Simulation summary

- EtOH adsorbed on Si(100)-(2×1), with one F on each dimer atom, molecularly adsorbed at 0.85 per nm²: r²SCAN+rVV10 shortest nonbonded distance from adsorbate O to surface Si 2.99 Å, largest change in C-O bond length on adsorption 0.020 Å, largest change in C-H bond length on adsorption -0.010 Å
- Si(nPr)(OMe)3 adsorbed on amorphous SiO2 with 4.1 F per nm², molecularly adsorbed at 0.69 per nm²: r²SCAN+rVV10 (remark: one small patch, and a learned potential made the glass; the surface is metastable, as it has a lower form) shortest nonbonded distance from adsorbate O to surface Si 3.17 Å, largest change in Si-O bond length on adsorption 0.012 Å